Crystal  Space group  System  Method  Remark  Result
gaseous Rh(OH)⁻  -  doublet, anion of: hydroxorhodium  ωB97X-D3(BJ)  a ground state's spin is unsure  zero-point energy correction 0.311 eV
SiClBrI⁻(g) → SiClI(g) + Br⁻(g)  -  -  ωB97M-V//ωB97X-D3(BJ)  not checked against measurements  reaction energy for dissociation at 0 K 2.03 eV
insertion reaction Ti(CH3)Cl3 + SiH2 → Ti(SiH2CH3)Cl3 in the gas phase  -  -  transition-state theory with Eckart tunneling on r²SCAN-D4//ωB97X-D3(BJ)  the same calculation in ωB97M-V missed its lab check on rates; overstated, as the saddle lies below the reactants; may be far slower at low pressure  base-10 logarithm of the limiting high-pressure rate constant k_∞ in cm³ molecule⁻¹ s⁻¹ at 100 °C -12.4; base-10 logarithm of the limiting high-pressure rate constant k_∞ in cm³ molecule⁻¹ s⁻¹ at 200 °C -12.6; base-10 logarithm of the limiting high-pressure rate constant k_∞ in cm³ molecule⁻¹ s⁻¹ at 300 °C -12.6; base-10 logarithm of the limiting high-pressure rate constant k_∞ in cm³ molecule⁻¹ s⁻¹ at 400 °C -12.7
the reaction SiClN(C(CH3)(NCH(CH3)2))(CH(CH3)2)* → SiN(C(CH3)(NCH(CH3)2))(CH(CH3)2)* + Cl* on Ni/Si-terminated NiSi(111)  -  -  harmonic transition-state theory on rev-vdW-DF2  this method missed its lab check on barriers; the surface itself rearranges  lg(k_fwd/s⁻¹) at 200 °C 9.7; lg(k_fwd/s⁻¹) at 300 °C 10.3; lg(k_fwd/s⁻¹) at 400 °C 10.7
amorphous In-Ga oxide (In:Ga = 2:1)  -  O atom (neighbours Ga at 1.82 Å (which has 3 O), In at 2.12 Å (5 O), In at 2.21 Å (6 O); 3.5 Å from the defect) at an O vacancy (charge +1; the missing O was bonded to 1 In and 2 Ga; nearest metals Ga at 2.1 Å, Ga at 2.5 Å, In at 2.6 Å, In at 3.3 Å and Ga at 3.3 Å)  HSE06 on r²SCAN geometries  not checked against measurements; a learned potential made the glass; it may ionize in a larger cell; this form is never the stable one in HSE06  isotropic ¹⁷O hyperfine constant a_iso -32.6 MHz; oxygen-17 principal hyperfine parameter A of smallest magnitude -24.4 MHz; ¹⁷O HFC tensor principal value of intermediate magnitude -24.9 MHz; largest-magnitude ¹⁷O A-tensor principal component -48.5 MHz
Cu  Fm-3m  solute Sn on the (111) surface, unreconstructed, with the B step (close-packed, with a triangular microfacet), on the vicinal (332) surface with terraces 11.7 Å wide, one Sn per 7.6 Å of step, with Sn as an adatom on the terrace, in an hcp hollow  PBEsol  -  height h above the ideal (unrelaxed) terrace 2.03 Å; minimum Sn-Cu distance 2.54 Å
bixbyite indium oxide  -  indium vacancy (V_In), charge +1, spin 1, on the In site with 6 O at a mean 2.19 Å, about C1 symmetry, nucleus: O with 3 In at 2.17 to 2.29 Å, with the most spin  HSE06  a lower, rearranged state exists; the state is in doubt  Fermi contact hyperfine coupling a_iso of ¹⁷O -24.0 MHz; A_dip(¹⁷O) (A∥ = A_iso + 2A_dip) -65.3 MHz; ¹⁷O quadrupole coupling constant -14.5 MHz; quadrupole asymmetry parameter 0.19; Voronoi atomic spin population ρ 0.910 electrons; l = 0 projected spin population in the atom's PAW sphere 0.013 electrons
gas-phase dissociative electron attachment e⁻ + SbMe2(NCO) → SbMe(NCO) + CH3⁻  -  -  ωB97M-V//ωB97X-D3(BJ)  not checked against measurements  thermodynamic threshold energy at 0 K 2.48 eV